Relaxed structures from a DFT study of CH4 adsorbed on hydroxylated monoclinic ZrO2(001), with 7.5 bridging OH per nm²

They can include metastable forms and reference structures, such as a clean host or a free molecule. Learned potentials proposed many of the starting structures, and made any amorphous part.

A slab (CH20O72Zr32), relaxed in r2SCAN+rVV10 with the first 36 atoms held:
125
Lattice="10.2553 0 0 0 10.4642 0 0 0 29" pbc="T T F"
H 3.344 1.965 5.001
H 8.471 1.965 5.001
H 3.344 7.197 5
H 8.47 7.197 5.002
O 3.894 1.322 5.456
O 9.021 1.323 5.457
O 3.893 6.554 5.456
O 9.021 6.554 5.457
H 0.603 0.282 5.557
H 5.73 0.278 5.562
H 0.602 5.511 5.561
H 5.73 5.51 5.561
O 4.349 3.903 5.783
O 9.478 3.904 5.783
O 4.349 9.136 5.783
O 9.477 9.136 5.783
O 1.222 0.825 6.076
O 6.349 0.824 6.078
O 1.222 6.057 6.077
O 6.349 6.056 6.077
Zr 3.026 5.014 6.702
Zr 8.153 5.014 6.702
Zr 3.026 10.246 6.702
Zr 8.154 10.246 6.702
Zr 5.121 2.435 6.93
Zr 10.249 2.435 6.93
Zr 5.122 7.667 6.93
Zr 10.249 7.667 6.93
O 1.74 3.493 7.247
O 6.868 3.492 7.246
O 1.74 8.725 7.247
O 6.868 8.724 7.247
O 3.649 1.244 8.036
O 8.777 1.244 8.037
O 3.649 6.476 8.036
O 8.777 6.476 8.037
O 4.069 3.925 8.34
O 9.196 3.925 8.339
O 4.069 9.157 8.339
O 9.196 9.157 8.339
O 0.862 1.637 8.844
O 5.989 1.638 8.845
O 0.862 6.87 8.844
O 5.988 6.87 8.845
Zr 2.496 2.8 9.241
Zr 7.624 2.8 9.241
Zr 2.496 8.032 9.24
Zr 7.624 8.032 9.241
Zr 4.758 0.224 9.676
Zr 9.886 0.224 9.676
Zr 4.758 5.456 9.676
Zr 9.887 5.456 9.676
O 1.311 4.28 9.997
O 6.439 4.282 9.995
O 1.31 9.512 9.996
O 6.438 9.512 9.997
O 3.187 1.337 10.628
O 8.315 1.337 10.628
O 3.187 6.569 10.627
O 8.315 6.569 10.628
O 3.659 3.879 10.925
O 8.788 3.878 10.923
O 3.659 9.11 10.923
O 8.786 9.111 10.924
O 0.404 0.931 11.566
O 5.529 0.928 11.568
O 0.404 6.162 11.566
O 5.529 6.16 11.568
Zr 2.093 4.993 11.879
Zr 7.219 4.992 11.877
Zr 2.092 10.225 11.877
Zr 7.219 10.225 11.878
Zr 4.347 2.424 12.314
Zr 9.477 2.424 12.314
Zr 4.348 7.657 12.313
Zr 9.474 7.655 12.313
O 0.877 3.558 12.694
O 6.005 3.554 12.688
O 0.873 8.792 12.691
O 6.004 8.788 12.692
O 2.768 1.298 13.224
O 7.899 1.296 13.223
O 2.772 6.53 13.222
O 7.894 6.528 13.222
O 3.215 3.984 13.51
O 8.341 3.98 13.504
O 3.212 9.215 13.502
O 8.34 9.213 13.507
O 5.077 1.765 14.331
O 10.207 1.765 14.333
O 5.074 7.003 14.337
O 10.202 6.997 14.324
Zr 1.721 2.783 14.619
Zr 6.847 2.781 14.613
Zr 1.717 8.014 14.612
Zr 6.847 8.013 14.618
Zr 3.805 0.218 14.859
Zr 8.934 0.219 14.86
Zr 8.936 5.449 14.855
Zr 3.804 5.456 14.865
O 0.51 4.429 15.427
O 5.64 4.429 15.416
O 0.508 9.658 15.431
O 5.644 9.673 15.421
O 2.472 1.318 15.79
O 7.595 1.314 15.787
O 2.436 6.535 15.779
O 7.604 6.549 15.785
H 1.129 5.02 15.897
H 6.255 5.011 15.901
H 1.127 10.231 15.921
H 6.264 10.264 15.89
O 2.961 3.896 16.09
O 8.084 3.893 16.084
O 2.963 9.118 16.078
O 8.085 9.124 16.088
H 3.507 3.249 16.543
H 8.629 3.248 16.541
H 8.637 8.478 16.535
H 3.503 8.484 16.559
H 5.354 7.972 17.611
H 4.145 6.65 17.72
H 5.892 6.315 17.937
C 5.091 7.034 18.103
H 4.981 7.218 19.17

A slab (CH20O72Zr32), relaxed in r2SCAN+rVV10 with the first 36 atoms held:
125
Lattice="10.2553 0 0 0 10.4642 0 0 0 29" pbc="T T F"
H 3.344 1.965 5.001
H 8.471 1.965 5.001
H 3.344 7.197 5
H 8.47 7.197 5.002
O 3.894 1.322 5.456
O 9.021 1.323 5.457
O 3.893 6.554 5.456
O 9.021 6.554 5.457
H 0.603 0.282 5.557
H 5.73 0.278 5.562
H 0.602 5.511 5.561
H 5.73 5.51 5.561
O 4.349 3.903 5.783
O 9.478 3.904 5.783
O 4.349 9.136 5.783
O 9.477 9.136 5.783
O 1.222 0.825 6.076
O 6.349 0.824 6.078
O 1.222 6.057 6.077
O 6.349 6.056 6.077
Zr 3.026 5.014 6.702
Zr 8.153 5.014 6.702
Zr 3.026 10.246 6.702
Zr 8.154 10.246 6.702
Zr 5.121 2.435 6.93
Zr 10.249 2.435 6.93
Zr 5.122 7.667 6.93
Zr 10.249 7.667 6.93
O 1.74 3.493 7.247
O 6.868 3.492 7.246
O 1.74 8.725 7.247
O 6.868 8.724 7.247
O 3.649 1.244 8.036
O 8.777 1.244 8.037
O 3.649 6.476 8.036
O 8.777 6.476 8.037
O 4.069 3.925 8.339
O 9.195 3.925 8.34
O 4.069 9.157 8.339
O 9.196 9.157 8.339
O 0.862 1.637 8.842
O 5.989 1.638 8.844
O 0.862 6.869 8.843
O 5.989 6.87 8.844
Zr 2.496 2.8 9.24
Zr 7.623 2.8 9.242
Zr 2.496 8.032 9.24
Zr 7.624 8.032 9.241
Zr 4.758 0.224 9.676
Zr 9.886 0.224 9.676
Zr 4.76 5.455 9.676
Zr 9.886 5.456 9.676
O 1.31 4.28 9.996
O 6.44 4.281 9.998
O 1.309 9.511 9.996
O 6.438 9.513 9.995
O 3.187 1.337 10.627
O 8.315 1.337 10.629
O 3.188 6.568 10.627
O 8.315 6.569 10.628
O 3.66 3.878 10.924
O 8.787 3.879 10.928
O 3.657 9.111 10.922
O 8.786 9.111 10.923
O 0.403 0.932 11.564
O 5.53 0.93 11.566
O 0.404 6.163 11.565
O 5.532 6.161 11.566
Zr 2.09 4.99 11.877
Zr 7.222 4.994 11.881
Zr 2.091 10.225 11.876
Zr 7.219 10.226 11.877
Zr 4.35 2.425 12.313
Zr 9.474 2.422 12.316
Zr 4.345 7.653 12.311
Zr 9.475 7.656 12.313
O 0.875 3.555 12.69
O 6.007 3.557 12.692
O 0.872 8.794 12.694
O 5.999 8.791 12.688
O 2.772 1.295 13.222
O 7.894 1.298 13.225
O 2.762 6.527 13.221
O 7.9 6.53 13.223
O 3.213 3.978 13.505
O 8.345 3.986 13.518
O 3.212 9.212 13.505
O 8.337 9.215 13.503
O 5.08 1.767 14.332
O 10.209 1.754 14.326
O 5.07 6.998 14.321
O 10.203 6.998 14.333
Zr 1.72 2.779 14.611
Zr 6.847 2.786 14.62
Zr 1.721 8.016 14.614
Zr 6.839 8.014 14.608
Zr 3.806 0.221 14.858
Zr 8.932 0.216 14.86
Zr 3.801 5.452 14.858
Zr 8.928 5.459 14.875
O 0.505 4.41 15.419
O 5.633 4.432 15.424
O 0.506 9.655 15.435
O 5.635 9.661 15.428
O 2.474 1.321 15.788
O 7.604 1.32 15.791
O 7.548 6.533 15.774
O 2.481 6.562 15.789
H 6.252 5.031 15.885
H 1.124 10.225 15.929
H 6.254 10.23 15.921
H 1.107 4.957 15.954
O 2.949 3.898 16.088
O 8.083 3.896 16.101
O 2.955 9.133 16.087
O 8.084 9.115 16.081
H 8.638 3.234 16.521
H 3.492 3.251 16.544
H 3.498 8.48 16.536
H 8.623 8.475 16.553
H 0.016 6.952 17.072
H 9.313 5.634 17.833
C 9.962 6.491 18.012
H 0.604 6.176 18.54
H 9.415 7.222 18.604

A slab (CH20O72Zr32), relaxed in r2SCAN+rVV10 with the first 36 atoms held:
125
Lattice="10.2553 0 0 0 10.4642 0 0 0 29" pbc="T T F"
H 3.344 1.965 5.001
H 8.471 1.965 5.001
H 3.344 7.197 5
H 8.47 7.197 5.002
O 3.894 1.322 5.456
O 9.021 1.323 5.457
O 3.893 6.554 5.456
O 9.021 6.554 5.457
H 0.603 0.282 5.557
H 5.73 0.278 5.562
H 0.602 5.511 5.561
H 5.73 5.51 5.561
O 4.349 3.903 5.783
O 9.478 3.904 5.783
O 4.349 9.136 5.783
O 9.477 9.136 5.783
O 1.222 0.825 6.076
O 6.349 0.824 6.078
O 1.222 6.057 6.077
O 6.349 6.056 6.077
Zr 3.026 5.014 6.702
Zr 8.153 5.014 6.702
Zr 3.026 10.246 6.702
Zr 8.154 10.246 6.702
Zr 5.121 2.435 6.93
Zr 10.249 2.435 6.93
Zr 5.122 7.667 6.93
Zr 10.249 7.667 6.93
O 1.74 3.493 7.247
O 6.868 3.492 7.246
O 1.74 8.725 7.247
O 6.868 8.724 7.247
O 3.649 1.244 8.036
O 8.777 1.244 8.037
O 3.649 6.476 8.036
O 8.777 6.476 8.037
O 4.069 3.925 8.339
O 9.196 3.925 8.34
O 4.069 9.157 8.339
O 9.196 9.157 8.339
O 0.862 1.637 8.844
O 5.989 1.638 8.844
O 0.861 6.87 8.844
O 5.989 6.869 8.843
Zr 2.497 2.8 9.241
Zr 7.623 2.8 9.241
Zr 2.496 8.032 9.24
Zr 7.624 8.032 9.241
Zr 4.758 0.224 9.676
Zr 9.886 0.224 9.676
Zr 4.759 5.456 9.676
Zr 9.886 5.456 9.676
O 1.311 4.281 9.995
O 6.439 4.28 9.997
O 1.31 9.512 9.997
O 6.438 9.512 9.996
O 3.187 1.337 10.628
O 8.315 1.337 10.628
O 3.188 6.569 10.627
O 8.315 6.569 10.628
O 3.66 3.878 10.923
O 8.787 3.878 10.925
O 3.658 9.111 10.924
O 8.787 9.11 10.923
O 0.403 0.929 11.566
O 5.531 0.931 11.565
O 0.402 6.161 11.567
O 5.532 6.163 11.565
Zr 2.091 4.992 11.877
Zr 7.221 4.993 11.879
Zr 2.091 10.224 11.878
Zr 7.219 10.225 11.877
Zr 4.35 2.424 12.313
Zr 9.475 2.423 12.314
Zr 4.346 7.655 12.313
Zr 9.476 7.657 12.314
O 0.876 3.554 12.687
O 6.004 3.559 12.694
O 0.875 8.789 12.693
O 5.999 8.793 12.691
O 2.772 1.295 13.223
O 7.895 1.298 13.224
O 2.766 6.527 13.222
O 7.9 6.53 13.223
O 3.213 3.979 13.504
O 8.343 3.984 13.511
O 3.212 9.212 13.508
O 8.339 9.214 13.502
O 5.08 1.764 14.332
O 10.206 1.763 14.327
O 5.076 6.996 14.322
O 10.203 7 14.338
Zr 1.72 2.779 14.611
Zr 6.848 2.784 14.62
Zr 1.718 8.014 14.62
Zr 6.844 8.014 14.611
Zr 3.807 0.219 14.86
Zr 8.932 0.218 14.858
Zr 3.809 5.449 14.855
Zr 8.93 5.456 14.866
O 0.508 4.422 15.415
O 5.637 4.428 15.428
O 0.514 9.671 15.424
O 5.636 9.658 15.43
O 2.468 1.315 15.787
O 7.601 1.32 15.79
O 7.564 6.537 15.779
O 2.483 6.553 15.786
H 1.124 4.988 15.914
H 6.256 5.018 15.901
H 6.254 10.229 15.923
H 1.133 10.258 15.898
O 2.952 3.895 16.084
O 8.088 3.898 16.093
O 2.957 9.128 16.09
O 8.089 9.119 16.078
H 8.637 3.249 16.541
H 3.506 8.48 16.537
H 3.49 3.251 16.551
H 8.63 8.486 16.557
H 0.718 6.425 17.693
H 9.206 6.72 17.778
H 0.115 8.084 17.814
C 10.19 7.051 18.114
H 10.224 6.988 19.2

A slab (CH20O72Zr32), relaxed in r2SCAN+rVV10 with the first 36 atoms held:
125
Lattice="10.2553 0 0 0 10.4642 0 0 0 29" pbc="T T F"
H 3.344 1.965 5.001
H 8.471 1.965 5.001
H 3.344 7.197 5
H 8.47 7.197 5.002
O 3.894 1.322 5.456
O 9.021 1.323 5.457
O 3.893 6.554 5.456
O 9.021 6.554 5.457
H 0.603 0.282 5.557
H 5.73 0.278 5.562
H 0.602 5.511 5.561
H 5.73 5.51 5.561
O 4.349 3.903 5.783
O 9.478 3.904 5.783
O 4.349 9.136 5.783
O 9.477 9.136 5.783
O 1.222 0.825 6.076
O 6.349 0.824 6.078
O 1.222 6.057 6.077
O 6.349 6.056 6.077
Zr 3.026 5.014 6.702
Zr 8.153 5.014 6.702
Zr 3.026 10.246 6.702
Zr 8.154 10.246 6.702
Zr 5.121 2.435 6.93
Zr 10.249 2.435 6.93
Zr 5.122 7.667 6.93
Zr 10.249 7.667 6.93
O 1.74 3.493 7.247
O 6.868 3.492 7.246
O 1.74 8.725 7.247
O 6.868 8.724 7.247
O 3.649 1.244 8.036
O 8.777 1.244 8.037
O 3.649 6.476 8.036
O 8.777 6.476 8.037
O 4.068 3.925 8.34
O 9.196 3.925 8.339
O 4.069 9.157 8.339
O 9.196 9.157 8.339
O 0.862 1.637 8.844
O 5.989 1.638 8.845
O 0.862 6.869 8.843
O 5.989 6.87 8.844
Zr 2.496 2.8 9.241
Zr 7.624 2.799 9.241
Zr 2.496 8.032 9.24
Zr 7.624 8.032 9.241
Zr 4.759 0.223 9.676
Zr 9.886 0.224 9.676
Zr 4.758 5.456 9.676
Zr 9.887 5.455 9.676
O 1.311 4.28 9.997
O 6.439 4.281 9.994
O 1.31 9.512 9.996
O 6.438 9.512 9.996
O 3.187 1.336 10.628
O 8.315 1.336 10.628
O 3.187 6.568 10.627
O 8.316 6.568 10.628
O 3.659 3.878 10.925
O 8.788 3.877 10.923
O 3.659 9.11 10.922
O 8.786 9.111 10.924
O 0.404 0.931 11.565
O 5.529 0.927 11.567
O 0.404 6.162 11.565
O 5.53 6.16 11.567
Zr 2.093 4.993 11.879
Zr 7.219 4.991 11.876
Zr 2.092 10.225 11.877
Zr 7.219 10.224 11.878
Zr 4.347 2.423 12.314
Zr 9.477 2.424 12.314
Zr 4.348 7.656 12.313
Zr 9.474 7.654 12.313
O 0.877 3.558 12.694
O 6.005 3.553 12.687
O 0.872 8.792 12.691
O 6.004 8.788 12.692
O 2.768 1.297 13.225
O 7.899 1.294 13.223
O 2.772 6.53 13.222
O 7.893 6.527 13.222
O 3.215 3.983 13.511
O 8.341 3.978 13.504
O 3.212 9.214 13.502
O 8.34 9.211 13.508
O 5.078 1.764 14.329
O 10.207 1.764 14.333
O 5.074 7 14.337
O 10.203 6.996 14.323
Zr 1.721 2.783 14.62
Zr 6.847 2.779 14.612
Zr 1.717 8.014 14.611
Zr 6.847 8.012 14.618
Zr 3.805 0.217 14.859
Zr 8.934 0.218 14.86
Zr 8.937 5.448 14.855
Zr 3.803 5.455 14.865
O 0.511 4.429 15.428
O 5.639 4.426 15.414
O 0.509 9.658 15.431
O 5.642 9.669 15.423
O 2.474 1.319 15.791
O 7.595 1.314 15.787
O 2.435 6.534 15.778
O 7.607 6.549 15.786
H 1.13 5.021 15.896
H 6.255 5.004 15.902
H 1.127 10.228 15.924
H 6.261 10.255 15.898
O 2.963 3.896 16.092
O 8.084 3.892 16.083
O 2.962 9.117 16.078
O 8.083 9.125 16.089
H 3.51 3.247 16.541
H 8.626 3.247 16.544
H 8.631 8.476 16.538
H 3.504 8.483 16.556
H 5.349 7.943 17.617
H 4.116 6.642 17.723
H 5.861 6.27 17.885
C 5.079 6.999 18.092
H 5.002 7.151 19.167
